| compound | space group | functional | mean on site force constant (Ta) [N/m] | mean on site force constant (V) [N/m] | mean on site force constant (C) [N/m] |
|---|---|---|---|---|---|
| TaVC₂ (tantalum vanadium carbide) | R-3m | r2SCAN meta-GGA | 290 | 165 | 264 |